Calculated properties

We ran r²SCAN on CrZn7 intermetallic [Fm-3m] and found that its volume per atom is 14.1 Å3/atom.